crystal	space group	system	theory	remark	result
Fe_Ga point defect close to the interface of amorphous SiO$_2$ on amorphous InGaZnO$_4$	-	2.6 Å into the amorphous InGaZnO4 from interface 1	TASK	one site in one model; shallow levels aren't counted	charge state stable throughout the band gap of amorphous InGaZnO$_4$ 0.00 e
NiAl	Pm-3m	in shear on (110) along [1-10], other stresses relaxed	RPBE	the same calculation in r2SCAN missed its lab check; in r2SCAN an instability sets in before the peak	theoretical shear strength at the first true-stress peak 17.5 GPa
HfO2	Pca21	interstitial Fe	r²SCAN with HSE06 band edges	a lower state may be missing; less sure for a partly filled d or f shell; the host's gap may be too narrow	(3+/4+) level relative to the valence band maximum 1.16 eV; (3+/4+) level's depth below the conduction band minimum 4.92 eV; (2+/3+) level relative to the valence band maximum 2.17 eV; (2+/3+) level's depth below the conduction band minimum 3.91 eV; (+/2+) level relative to the valence band maximum 3.21 eV; (+/2+) level's depth below the conduction band minimum 2.87 eV
substitutional Cu on the Si sublattice at the B20 CoSi(001)/Ta-terminated WC-type TaN(0001) coincidence interface	-	substituting for Si 1.5 Å from the interface plane, one solute atom per 1.54 nm², matched at 8:21 surface cells, rotated by 0°, TaN strained by -0.5% and -1.5%	DFT (r2SCAN)	not checked against measurements; an idealized interface, with no sites tried inside the TaN; r2SCAN probably overstates its magnetism; the host has moments that may be an artifact; the interface was relaxed in a higher electronic state	impurity segregation energy with respect to a substitutional lattice site in bulk CoSi (negative if bound) -0.48 eV
zinc-blende gallium monoarsenide	-	complex of Si substituting for As and an As monovacancy (Si$_{\mathrm{As}}$–V$_{\mathrm{As}}$), charge -1, spin 1/2, about C1 symmetry, nucleus: Si with 4 Ga at 2.35 to 2.41 Å, part of the defect, 4.6 Å from the atom with the most spin	PBEsol on HSE06 geometries	this charge is never the stable one; the isotropic part lacks core polarization	isotropic part of the ²⁹Si hyperfine tensor 0.20 MHz; axial component b of the ²⁹Si hyperfine tensor (A∥ = a + 2b) -0.36 MHz
the aqueous cleavage of the Si-O bond of Si(OH)2F-OSiH3 (a cluster model of SiO2) by HF2⁻	-	no further explicit waters, etchant at 1 mol/L, associative path	LC-ωPBE-D3(BJ)/SMD//B3LYP-D4	this method missed its lab check; the change with temperature is unreliable; with so few waters the barrier may be far off	log10 of the Eyring rate constant per bond (s⁻¹) at 80 °C and 1 M etchant 6.7
reaction of the SiGe model cluster Si(GeH$_3$)$_2$(OH)-GeH$_3$ with OH⁻ and N(CH$_3$)$_4$⁺ in water that breaks the Si–Ge bond	-	3 further explicit waters, etchant at 1 mol/L, its parts already together, associative path	LC-ωPBE-D3(BJ)/SMD//B3LYP-D4	this method missed its lab check	complexation free energy at 25 °C (reactant complex minus separated reactants) -19.6 kJ mol⁻¹; G(TS1) − G(separated reactants) for Si–O formation at 25 °C 41.3 kJ mol⁻¹; ΔG(INT1, adduct) at 25 °C relative to separated reactants 15.1 kJ mol⁻¹; relative free energy of the bond-cleaved second intermediate bearing a new group on its center (25 °C, sum of isolated reactants set to zero) -11.1 kJ mol⁻¹; relative Gibbs energy of the third transition state (hydrogen transfer, 25 °C, separated reactants = 0) -1.7 kJ mol⁻¹; Gibbs free energy change from the separated reactants to the product complex at 25 °C -81.2 kJ mol⁻¹
(001)-(2×1) surface of Ge, clean away from the reaction site	-	reaction SiHCl2* → SiHCl* + Cl* (decomposition of an adsorbed fragment; the group's Cl moves to a surface Ge atom that is bonded to its site, and its Si atom bonds to a surface Ge atom that is bonded to its site) at neighbouring atoms of two dimers in one row (Ge-SiHCl2 and Ge-H), 2.56 nm² cell	transition-state theory on rev-vdW-DF2//r²SCAN+rVV10	r2SCAN+rVV10 missed its lab check on barriers; a state with two lone dangling bonds may have a lower, spin-polarized form; the reference surface relaxed to a lower form	log10 of the rate constant in s⁻¹ at 300 °C 5.5; log10 of the rate constant in s⁻¹ at 400 °C 6.5; log10 of the rate constant in s⁻¹ at 500 °C 7.3
α-quartz silicon(IV) oxide	-	complex of Mg substituting for Si and Na in an interstitial position (Mg$_{\mathrm{Si}}$–Na$_{\mathrm{i}}$), charge 0, spin 1/2, about C1 symmetry, nucleus: Mg with 4 O at 1.82 to 1.97 Å, part of the defect, 1.97 Å from the atom with the most spin	r²SCAN on HSE06 geometries	the isotropic part lacks core polarization	A$_{iso}$(²⁵Mg) 3.46 MHz; anisotropic ²⁵Mg hyperfine coupling constant b (A∥ = a + 2b) 0.13 MHz
bare bixbyite Y$_2$O$_3$(111) surface	-	ligand transfer O* + SiF4 → O-SiF3* + F*, which hands F to a top Y atom (originally bonded to 5 O), 1.94 nm² cell	r²SCAN+rVV10	-	fluorine-yttrium distance in the transition-state geometry, for the bond that forms 3.27 Å; silicon-oxygen distance in the transition-state geometry, for the bond that forms 1.62 Å; interatomic Si-F distance in the activated complex (bond cleaved by the reaction) 2.11 Å; lower bound on the imaginary frequency of the first-order saddle point 133 cm-1
rutile tin(IV) oxide	P4$_2$/mnm	Ti substituting for Sn (Ti$_{\mathrm{Sn}}$), net spin 1 μB at charge +1 and 0 μB at charge 0	HISS	from an extrapolated curve; such barriers missed their lab check, and real ones can be far lower	Marcus activation energy for electron capture by the defect in charge state +1 0.49 eV; E$_b$,p (classical, CC diagram, q = 0 before capture) 0.05 eV; Marcus barrier for hole capture in charge state 0 0.05 eV
amorphous InGaZnO4 of low density (4.75 g/cm³)	-	Zn atom (bonded to 4 O; 3.95 Å from the defect) at an O vacancy with one H 4.3 Å away (charge +1; as H on metal; the missing O was bonded to 2 In and 1 Ga; the metals nearest to the vacant site are Ga at 1.9 Å, In at 2.4 Å, In at 2.9 Å, Zn at 3.3 Å and Zn at 4.0 Å)	HSE06 on r²SCAN geometries	such values missed their lab check; a learned potential made the glass	⁶⁷Zn C_Q 18.4 MHz
alpha-aluminum(III) oxide	R-3c	Ir substituting for Al (Ir$_{\mathrm{Al}}$), charge -2, spin 1, about C3 symmetry	r²SCAN on HSE06 geometries	this charge is never the stable one	total aluminum spin population 0.01 electrons; total iridium spin population 1.51 electrons; total oxygen spin population 0.47 electrons
amorphous GaZnO_x (Ga/Zn = 1/1)	-	Ga atom (neighbours O at 1.85, 1.85 and 1.92 Å; H at 1.54 Å; nearest metal Ga at 3.08 Å; 1.54 Å from the defect) at an O vacancy holding two H (charge 0; as two H on metals; the missing O was bonded to 2 Ga and 1 Zn; nearest metals Ga at 1.7 Å, Ga at 2.9 Å, Ga at 3.1 Å, Zn at 3.6 Å and Ga at 3.7 Å)	HSE06 on r²SCAN geometries	such values missed their lab check; a learned potential made the glass; includes a lasting rearrangement of the glass	⁷¹Ga C_Q -29.4 MHz; η$_Q$ 0.69
RuCp2 adsorbed on GaN(10-10), with one NH2 on each top Ga and one H on each top N	-	coverage 1.01 per nm², intact	r²SCAN+rVV10	-	E$_{def}$,surf 0.01 eV; distortion energy of the adsorbate, E$_{dist}$,ads 0.00 eV; interaction energy (E$_{int}$) of the distorted fragments, adsorbate and surface -0.64 eV; adsorption energy contribution from nonlocal vdW correlation -0.45 eV
AlN(10-10) surface with one NH$_2$ bonded to each topmost Al atom and one H to each topmost N atom	-	reaction N-AlCl2* + NH2 → N-AlCl(NH2)* + Cl (ligand's substitution by a radical; following N-H* + AlCl3 → N-AlCl2* + HCl; the grafted Al is bonded to one N and two NH2 of the surface), 0.93 nm² cell	transition-state theory on r²SCAN+rVV10	not checked against measurements; a barrierless path may exist; the products lie above the transition state	base-10 logarithm of the forward reaction rate (s⁻¹ per vacant site) for the gaseous reactant at 1 Torr and 100 °C -1.4; base-10 logarithm of the forward reaction rate (s⁻¹ per vacant site) for the gaseous reactant at 1 Torr and 200 °C -0.5; base-10 logarithm of the forward reaction rate (s⁻¹ per vacant site) for the gaseous reactant at 1 Torr and 300 °C 0.1; base-10 logarithm of the forward reaction rate (s⁻¹ per vacant site) for the gaseous reactant at 1 Torr and 400 °C 0.6; base-10 log of the elementary-step rate constant, in s⁻¹, from the adsorbed initial state at 100 °C 4.5; base-10 log of the elementary-step rate constant, in s⁻¹, from the adsorbed initial state at 200 °C 5.9